Computed values

With transition-state theory on optB88-vdW//r2SCAN+rVV10, we obtain for the reaction MoOCl4 → MoOCl3* + Cl* on dehydrated amorphous SiO₂ with 1.4 free OH groups per nm² and strained, exposed Si atoms (1.45 nm² cell, gas at 10 Pa) (remark: r2SCAN+rVV10 missed its lab check on sticking probabilities; a higher saddle may lie on the way; an upper limit; no saddle was found; one patch of a glass that a learned potential made; the slab has a lower form) a log10 of the net rate per site in s⁻¹ at 150 °C, ignoring competing reactions of 4.2, a log10 of the net rate per site in s⁻¹ at 250 °C, ignoring competing reactions of 4.2, a log10 of the net rate per site in s⁻¹ at 350 °C, ignoring competing reactions of 4.1 and a log10 of the net rate per site in s⁻¹ at 450 °C, ignoring competing reactions of 4.1. Calculations on a Ga atom (bonded to 4 O; 3.52 Å from the defect) at interstitial H (charge -1; as a hydroxyl; nearest metals Ga at 2.5 Å, Ga at 2.6 Å, Zn at 2.7 Å, Zn at 2.7 Å and Zn at 3.0 Å) in amorphous In-Ga-Zn oxide (In:Ga:Zn = 2:1:2) with HSE06 on r2SCAN geometries (remark: such values missed their lab check; a learned potential made the glass; it may ionize in a larger cell; metals trap two of the electrons, and in HSE06 such forms are almost never as stable as charge +1; includes a lasting rearrangement of the glass) yield a ⁷¹Ga QCC (C_Q) of -16.6 MHz. Calculations on wurtzite GaN with Li on 8.33% of the cation sites and Nb on 8.33% of the cation sites (stress-free, one quasi-random Ga40Li4Nb4N48 cell, single domain) with GGA-PBEsol (remark: not checked against measurements) yield a piezoelectric tensor component e33 of 0.82 C m⁻², a piezoelectric tensor component e31 of -0.46 C m⁻², a piezoelectric tensor component e15 of -0.22 C m⁻² and an e31,f of -0.73 C m⁻². Calculations on MoCl5 adsorbed on a full inhibitor layer of pyridine (bound by pyridine → C5H4N* + H*; 3.8 per nm²) on clean (001) surface of C54-TiSi₂ (1.57 nm² cell) with r2SCAN+rVV10 (remark: not checked against measurements; the slab has a lower form) yield an E_ads of the molecule (negative = bound) of -2.89 eV. With ωB97M-V//ωB97X-D3(BJ), we obtain for the electron-attachment-induced fragmentation of vapor-phase PtOBr₂ into PtOBr⁻ and neutral Br (remark: not checked against measurements; a ground state's spin is unsure) a thermochemical reaction threshold ΔE(0 K) of -1.96 eV. With scalar-relativistic r2SCAN, we obtain for an isolated pair of neutral F and Pt atoms (lowest electronic state found, spin-unrestricted) a twice the total spin projection (2S_z) at 1.2 Å of 1, a twice the total spin projection (2S_z) at 1.3 Å of 1, a twice the total spin projection (2S_z) at 1.4 Å of 1, a twice the total spin projection (2S_z) at 1.5 Å of 1 and a twice the total spin projection (2S_z) at 1.6 Å of 1. Calculations on atomic Br coadsorbed with 14.3 preadsorbed Si atoms per nm² on Mo(110) (1.12 nm² cell) with rev-vdW-DF2 (remark: this method missed its lab check on clean surfaces) yield an E_ad (negative = bound) of -2.82 eV and a coverage-induced change in adsorption energy from the clean surface (positive if weaker) of 1.24 eV. With ωB97X-D3(BJ), we obtain for the transition state of the gas-phase reaction Ru(C2H5)Cp(CO)2 + Si(OH)(CH3)(OSiH3)2 → Ru(OSi(CH3)(OSiH3)2)Cp(CO)2 + C2H6 (singlet path; second reactant: a molecular model of a silanol beside a methyl; surface modeled: a low-k organosilicate) an abs(ν_imag) of 1096 cm⁻¹, a length of the additional Ru-H bond between the two reactants of 1.96 Å, a Ru-H MBO (additional reactant–reactant bond) of 0.14 and a sum of Hirshfeld atomic charges Σq over the fragment from reactant 1 of 0.13 e.